First-principles data

Formula & Symmetry & System & Method & E$_{vac}$ − E$_F$ [eV] \\
\hline
tetragonal Ni$_3$Ge & I4/mmm & (101) facet, top layer half a layer of Ni, then Ni and Ge & r2SCAN & 4.44 \\
hexagonal Zr$_6$FeTe$_2$ & P$\bar{6}$2m & (21$\bar{3}$0) facet, top layer Zr, then Zr, Zr, Te and Fe & r2SCAN & 3.52 \\